We ran r2SCAN ΔSCF on an O atom (bonded to 1 Hf at 1.97 Å and 2 Mo at 2.00 to 2.08 Å; 4.1 Å from the defect's centre; 1.2 Å outside the electrode's outer plane) at Al on Hf's site (3.3 Å into the monoclinic HfO2(010) from the electrode's outer plane) in a stack of monoclinic HfO$_2$(010) film with Mo(110) top and bottom electrodes and 5.6 × 10¹⁴ cm⁻² of extra oxygen (remark: atoms' shifts narrowly missed their lab check; one small model of the interface; atoms move off their sites; the oxide's binding energies are probably too high) and found that its core-level O 1s binding energy (from the Fermi level, calibrated to one measured line) is 530.86 eV.
We ran r2SCAN+rVV10 on the etch step (*NH)2(*O)Si(OH) + HF(g) + NH3(g) → (*NH)2(*O)SiF + H2O(g) + NH3(g) (HF replacing OH, with NH3 as the proton's relay) on amorphous Si2N2O with 1.7 NH2, 3.4 OH and 3.4 NH per nm² (at the Si that starts bonded to O at 1.62, O at 1.66, N at 1.70 and N at 1.73 Å, whose 1.62 Å bond breaks, 1.18 nm² cell) (remark: its edge-sharing tetrahedra may be unusually reactive; one patch of a glass that a learned potential made; one site of one small amorphous model; the surface is metastable, as it has a lower form) and found that its zero-point correction to the reaction energy (from the separated reactants to the separated products) is 0.01 eV.
When an O atom (bonded to 3 Al at 1.81 to 1.83 Å; 2.6 Å from the defect's centre; 2.3 Å into the amorphous Al2O3 from the interface) at an O vacancy (charge +2; at the interface) in a stack of orthorhombic Hf0.5Zr0.5O2(100) on amorphous Al2O3 is calculated with r2SCAN ΔSCF on HSE06 geometries (remark: atoms' shifts narrowly missed their lab check; one small model of the interface; the alloy is an ordered stand-in; includes this model's interface dipole), the core-level O 1s binding-energy shift (relative to the mean line inside the orthorhombic Hf0.5Zr0.5O2 without the defect) is 1.43 eV.
When an O atom (bonded to 1 In, 1 Ga and 1 Zn at 1.82 to 2.20 Å) in a-InGaZnO$_4$ (cooling rate 3 K/ps) (melt-quench model no. 6, without defects) is calculated with r2SCAN meta-GGA (remark: such values missed their lab check; a learned potential made the glass), the quadrupole coupling C_Q of ¹⁷O is -2.67 MHz and the field-gradient asymmetry η is 0.51.
We ran r2SCAN meta-GGA on vacancy-mediated migration of Au in Nb$_2$N (niobium subnitride) in P$\bar{3}$1m (on the Nb sublattice, in a pair with one Nb vacancy) and found that its Bader charge of Au (in the lowest state) is -0.64 e, its magnetic moment of Au (in the lowest state) is 0 μB, its relaxation volume (in the lowest state) is -1.7 Å³, its shortest Au-N distance (in the lowest state) is 2.40 Å and its shortest Au-Nb distance (in the lowest state) is 2.75 Å.
When the reactant complex of the gas-phase abstraction Ta(CH3)3Cl2 + OH → Ta(CH2)(CH3)2Cl2 + H2O (doublet) is calculated with ωB97X-D3(BJ), the C-H distance (bond that the reaction breaks) is 1.10 Å, the C-H Mayer bond order (bond that the reaction breaks) is 0.94, the O-H distance (bond that the reaction forms) is 2.78 Å and the O-H Mayer bond order (bond that the reaction forms) is 0.00.
We ran r2SCAN+rVV10//rev-vdW-DF2 on the reaction Ni(EtCp)2* + H* → Ni(EtCp)* + EtCpH* on Ni/Si-terminated NiSi(111) precovered with 2.6 H per nm² (1.54 nm² cell, EtCpH: 1-ethylcyclopentadiene) (remark: the same calculation in rev-vdW-DF2 missed its lab check on clean surfaces' barriers; the layer rearranges into a higher form than its reference, and a lower one may exist; the barrier may be too low, as DFT didn't follow the whole path; DFT didn't follow the whole path; the saddle is mainly another motion than the bond's breaking) and found that its activation barrier from the separately adsorbed reactants is 1.01 eV.
We ran HSE06 ΔSCF on r2SCAN geometries on a metal with a share of the trapped electrons at an O vacancy (charge 0) in amorphous In-Ga-Zn-O (In:Ga:Zn = 1:2:1) (remark: not checked against measurements; a learned potential made the glass; some sites include a lasting rearrangement of the glass) and found that its core-level In 3d binding-energy shift (relative to its element's mean in the defect-free film, mean over 17 sites where that is In) is -0.39 eV, its core-level In 3d binding-energy shift (relative to its element's mean in the defect-free film, lowest of 17 sites where that is In) is -1.02 eV, its core-level In 3d binding-energy shift (relative to its element's mean in the defect-free film, highest of 17 sites where that is In) is 0.20 eV, its scatter (1σ) of the core-level In 3d binding-energy shift (over 17 sites where that is In) is 0.36 eV, its core-level In 3d binding-energy shift (relative to its element's mean in the defect-free film, mean over the 3 sites where it's bonded to 3 O) is -0.26 eV and its core-level In 3d binding-energy shift (relative to its element's mean in the defect-free film, mean over the 10 sites where it's bonded to 4 O) is -0.35 eV.